Calculated properties

Within RPBE, P-for-Al substitution at the CSL interface of IrAl(110) and WC-type TaN(0001) (Ta-terminated) (one solute atom per 1.14 nm², matched at 9:16 surface cells, rotated by 5.9°, TaN strained by -0.4% and -4.2%) (remark: not checked against measurements; an idealized interface, with no sites tried inside the TaN) is found to have an E_seg at the most stable segregation site, relative to a substitutional site in bulk IrAl (negative if bound) of -1.81 eV.